Simulation summary

* Ta2Ru3Al [Cmmm]: r2SCAN+SOC electronic density of states near the Fermi level (within about 0.2 eV) 0.622 states/eV per atom
* CuAu-type copper indium disulfide, +1% biaxial strain in the (001) plane, other dimensions held: BEEF-vdW lowest zone-center optical phonon frequency (negative if imaginary) 65.70 1/cm